HSE06 gives substitutional sulfur on the tellurium site (S$_{\mathrm{Te}}$) in Gd1 Rb1 Te4 [P4/nbm, no. 125] (1 of 16 replaced) a calculated widest band gap in the vicinity of the Fermi level of 0.763 eV, a calculated energy gap between occupied and unoccupied states of 0.763 eV, a net spin magnetisation per cell of 28 Bohr magnetons and a largest on-site spin moment of 7.099 Bohr magnetons.
HSEsol gives cubic CeO$_2$ a calculated widest band gap in the vicinity of the Fermi level of 3.569 eV and a calculated energy gap between occupied and unoccupied states of 3.569 eV. In the lab, it shows a band gap of 3.2 eV (cubic).
rVV10 predicts that Br1 O3 Tl1 [R3m, no. 160] has a hole conductivity effective mass (directional harmonic mean) of 1.317 m_0.
PBEsol predicts that Ni3 Sr2 [Immm, no. 71] has a volume of 19 Å³/atom.
r2SCAN+rVV10 gives the (001) surface plane of Ni4 Pd1 S8 [F-43m, no. 216] (9.4 Å slab) a specific surface energy of 0.6 J/m^2.
HSE06 predicts that a thin (10-10)-oriented layer of Ca2 In6 Mg1 (≈11-Å-thick layer with the outermost In substituted by Al, indices in the ordered crystal's lattice basis) has a vacuum work function of 3.5 eV.
BLYP gives the (110) surface plane of As5 La1 Y4 [C2/m, no. 12] (7.8 Å slab) a calculated min. direct gap of 0.591 eV.
PBEsol predicts that a thin (0001)-oriented layer of Hf2 Se1 (approximately 12 Å thick) has a DOS within ~0.2 eV of E$_F$ of 1.228 states/eV per atom.
HSE06 predicts that substitutional niobium on the uranium site (Nb$_{\mathrm{U}}$) in Ga1 Pd2 U1 [Pnma, no. 62] (12.5% Nb-doped) has a DOS within ~0.4 eV of E$_F$ of 0.422 states/eV per atom, a spin polarization near the Fermi level of 5.58 %, a net spin magnetisation per cell of 15.6 Bohr magnetons and a largest on-site spin moment of 2.075 Bohr magnetons.
r2SCAN gives SrLa3Rh8 [R3m] a unit cell dimension a of 5.419 angstrom and a lattice parameter c of 26.52 angstrom.
vdW-DF-C09 predicts that the (010) surface plane of Mg5 Rh6 V1 [Cmmm, no. 65] (12.9 Å slab) has a vacuum work function of 3.7 eV.
r2SCAN+SOC gives C21 Hf2 Mo9 W10 [P31m, no. 157] (dopants on nearby sites) (remark: doubtful: it includes the strain energy of another functional's geometry) a pair interaction energy (negative = attractive) of 0.154 eV.